First-principles data

[r2SCAN+rVV10] Mg₂₂SnTe₂₄(111) slab [P4̄2m] (remark: may be polar): surface energy = 0.5 J/m^2
[DFT-r2SCAN] Mn₅O₈(110) slab [C2/m]: surface energy = 1.1 J/m^2
[r2SCAN+U] Ca₂Fe₆O₁₁(101̄1) slab [R32] (remark: may be polar): surface energy = 1.2 J/m^2
[DFT-r2SCAN] KTi₂Si₄O₁₂(001) slab [C2/m] (remark: may be polar): surface energy = 0.5 J/m^2
[r2SCAN+D4] graphite (C) [P63/mmc], (0001) surface: surface energy = 0.2 J/m^2; vs measured: surface energy 0.11 J/m² (graphite, (0001) face, basal plane, approximate)
[DFT-r2SCAN] TaW2Pd [P42/mmc], (112) surface: surface energy = 2.6 J/m^2
[DFT-r2SCAN] Ba2Pd3Ag14 [R-3m], (11-23) surface: surface energy = 0.9 J/m^2
[r2SCAN+U+rVV10] CaCu₆O₈(001) slab [C2/m]: surface energy = 0.4 J/m^2
[r2SCAN+rVV10] Mg₄Sc₅In₃S₁₆(010) slab [P2] (remark: may be polar): surface energy = 0.9 J/m^2
[DFT-r2SCAN] Na₂TbAu₂Te₄(101̄) slab [C2/m]: surface energy = 0.3 J/m^2
[DFT-r2SCAN] Ca5MgMn11BeP12 [P1], (01-1) surface (remark: may be polar): surface energy = 1.1 J/m^2
[DFT-r2SCAN] AcNi2B2C [I4/mmm], (110) surface, no spin: surface energy = 1.2 J/m^2